Simulation summary

Q: What does PET-OMAD-S (machine-learned potential) give for SrRu2BGe2 (P4/mmm) (remark: without LO-TO splitting)?
A: The highest zone-center phonon is 566 cm-1.

Q: What does DFT (r2SCAN) give for Pd4Cu2InSn (Cmmm, orthorhombic)?
A: The formation energy is -0.42 eV/atom.